DFT results

r2SCAN run on amorphous Ga-Zn-O with Ga:Zn = 1:2, O atom (bonded to 1 Ga and 3 Zn; 2.51 Å from the defect) at an O vacancy (charge 0; the missing O was bonded to 1 Ga and 3 Zn; nearest metals Zn at 1.4 Å, Ga at 1.7 Å, Zn at 1.9 Å, Zn at 2.4 Å and Zn at 3.4 Å) (remark: not checked against measurements; a learned potential made the glass; with the core hole its sign may differ) finished: initial-state O 1s binding-energy shift (relative to its element's mean in the defect-free film) = -0.03 eV, initial-state O 1s binding-energy shift (relative to the same atom without the defect) = 0.17 eV
r2SCAN run on amorphous In-Ga-O with In:Ga = 2:1, O atom (bonded to 3 In and 1 Ga; to 2 In and 1 Ga without the defect; 3.33 Å from the defect) at an O vacancy holding one H (charge -1; as H on metal; the missing O was bonded to 3 In and 1 Ga; nearest metals In at 1.9 Å, Ga at 2.1 Å, In at 2.1 Å, In at 2.6 Å and In at 3.3 Å) (remark: not checked against measurements; a learned potential made the glass; the structure isn't a minimum in HSE06; it may ionize in a larger cell; metals trap two of the electrons, and in HSE06 such forms are almost never as stable as charge +1; without the cell's charged background, about 0.2 eV higher per unit of positive charge; with the core hole its sign may differ) finished: initial-state O 1s binding-energy shift (relative to its element's mean in the defect-free film) = 0.56 eV, initial-state O 1s binding-energy shift (relative to the same atom without the defect) = -0.11 eV